First-principles data

r2SCAN meta-GGA predicts that the (10-11) surface plane of UCo$_4$B [#191] has a work function of 3.92 eV.